| Compound | Symmetry | Functional | Result |
|---|---|---|---|
| Li₈ThO₆ | R3̄ | r²SCAN | hole effective mass in the ab plane 3.2 m₀; hole effective mass along the c axis 2.9 m₀ |
| RbBeVSe3 | Cmcm | HSE06 | calculated direct gap E_g^dir 1.23 eV |
| La5Zn2N2 | Ima2 | r2SCAN+rVV10 | nearest-neighbour La–N distance 2.33 Å; nearest-neighbour La–Zn distance 3.03 Å |
| Mo₂Ni₆Rh | C2/m | r²SCAN | volume-specific absorption cross-section σ_abs/V of a small sphere in H₂O (400–700 nm) 7.0 μm²/μm³; volume-specific absorption cross-section σ_abs/V of a small sphere in H₂O (700–1350 nm) 2.3 μm²/μm³ |
| CuPdBr4 | C2/m | r2SCAN+rVV10 shifted to the HSE06 gap | principal refractive index at 589 nm (axis inclined 14° to c) 2.19; refractive index at 589 nm in a direction 14° from the a axis 2.87; n_b(589 nm) 3.67 |
| Rb₃KTl₄Cl₈ | R3̄m | r2SCAN+rVV10 | electric field gradient V_zz at Rb 0.58 ×10²¹ V/m²; EFG asymmetry parameter η at the Rb site 0.16; unsigned quadrupole coupling constant (QCC) of Rb 1.88 MHz; highest NQR transition frequency for Rb 0.943 MHz; electric field gradient V_zz at K -0.22 ×10²¹ V/m²; EFG asymmetry parameter η at the K site 0.00 |
| Li3AgNp2S6 | C2/m | r²SCAN | calculated energy gap 0.45 eV |
| Cr₂Ni₉Ga | P4/mmm | r²SCAN | cell volume per atom 11.0 Å3/atom |